DFT results

Compound; Theory; Remark; Result
amorphous Ti87Nb13 oxide; r²SCAN; a learned potential made the glass; static relative permittivity ε_r 30.6
In₁₄.₆Hf₉.₉Ga₇.₉Zn₇.₁O₆₀.₆ glass; r²SCAN+rVV10; a learned potential made the glass; "volumetric mass density 7.090 g/cm³; Young modulus 118 GPa; mean coordination of the cations 5.29; avg. bond length 2.069 Å; energy of formation -2.36 eV/atom"
AsTe glass (atomic ratio As:Te = 41:59); HSE06; a learned potential made the glass; calculated band gap E_g excluding band-tail states 1.33 eV
amorphous As24Ge10Se66; r²SCAN with HSE06's shift; "a learned potential made the glass; this method failed a lab check: Tauc gap, between like materials"; calculated Tauc gap 1.66 eV
GeAsSe glass (atomic ratio Ge:As:Se = 31:14:55); r²SCAN with HSE06's shift; "a learned potential made the glass; this method failed a lab check: Tauc gap, between like materials"; calculated Tauc gap 1.37 eV
amorphous B61H39 at 1.910 g/cm³; r²SCAN+rVV10; a learned potential made the glass; "Young modulus 189 GPa; ⟨CN⟩ 6.25; avg. bond length 1.762 Å; energy of formation 0.0864 eV/atom; pressure 16 GPa"
Zn₂₁.₇In₁₇.₃Al₅.₃O₅₅.₇ glass; r²SCAN with HSE06's shift; a learned potential made the glass; index of refraction (n) for 633 nm light 2.035
Ca₁₅.₆B₁₅.₂Si₁₀.₃O₅₈.₉ glass; r²SCAN; a learned potential made the glass; static relative permittivity ε_r 7.10